| compound | space group | system | theory | result |
|---|---|---|---|---|
| AsCuIn₂Te₂ | I4̄m2 | - | HSE06 | magnetic moment per atom 0.00 Bohr magnetons per atom |
| cubic perovskite cesium magnesium fluoride | - | - | r²SCAN | calculated electronic band gap 7.99 eV |
| AsS₆Sb₃ | Pmc2₁ | (001) facet | r²SCAN+rVV10 | surface energy 0.23 J m⁻² |
| Ru₂YZr | P4/mmm | - | r²SCAN | heat of formation -0.55 eV atom⁻¹ |